Simulation summary

Formula & Case & Method & Remark & Calculated change in the band gap on doping (between the host-like band edges) [eV] \\
\hline
SnO$_2$ (P42/mnm) at a substitutional Ta doping level of 5.7×10²⁰/cm³ (2.08% of Sn positions) & periodically repeated neutral dopants, lattice constants fixed at the undoped r2SCAN values, no SOC & LAK on r²SCAN geometries & the same calculation in HSE06 missed its lab check & 0.049 \\
1.56 at.% Pb-substituted Si (Fd-3m, impurity density 7.7×10²⁰ cm⁻³) & periodically repeated neutral dopants, lattice constants fixed at the undoped r2SCAN values, no SOC & HSE06 on r²SCAN geometries & this method missed its lab check & -0.079 \\
Ga-doped SiGe (F-43m, 8.7×10²⁰ cm⁻³, 3.7% of Si sites substituted) & ordered alloy, periodic dopants in charge state q = 0, undoped lattice parameters from r2SCAN, w/o SOC & r²SCAN & the same calculation in HSE06 missed its lab check & -0.080 \\
GaAs (F-43m) at 6.25% Mg occupancy of the Ga site (1.4×10²¹ Mg atoms per cm³) & periodically repeated neutral dopants, lattice constants fixed at the undoped r2SCAN values, no SOC & HSE06 on r²SCAN geometries & this method missed its lab check & 0.067 \\
Si-doped InP (F-43m, 7.3×10²⁰ cm⁻³, 3.7% of In sites substituted) & neutral dopants in a periodic supercell, lattice constants fixed at the undoped r2SCAN+rVV10 values, without SOC & r²SCAN & the same calculation in HSE06 missed its lab check & -0.143 \\
monoclinic β-Ga$_2$O$_3$ (C2/m) with 4.17% of the Ga atoms replaced by Ti (1.6×10²¹ cm⁻³) & r2SCAN cell dimensions of the dopant-free crystal, periodic neutral dopants on 6-coordinate sites with O ligands, local point group m, spin-orbit effects excluded & TASK on r²SCAN geometries & the same calculation in HSE06 missed its lab check; other states lie between the host-like edges & 0.148 \\
Ge (Fd-3m) with Al on 0.781% of the Ge sites (3.4×10²⁰ cm⁻³) & periodic array of neutral dopants, at the undoped r2SCAN lattice, no spin-orbit coupling, conduction band edge taken at L & LAK on r²SCAN geometries & the same calculation in HSE06 missed its lab check & -0.017 \\
1.5×10²¹ cm⁻³ In-doped Si$_3$Ge (P-4m2 host, Si-site dopant fraction 4.17%) & ordered alloy, periodic array of neutral dopants, site beside 2 Si and 2 Ge, at the undoped r2SCAN lattice, site symmetry mm2, no spin-orbit coupling & r²SCAN & the same calculation in HSE06 missed its lab check; another form is close in energy, and other methods may prefer it & -0.197 \\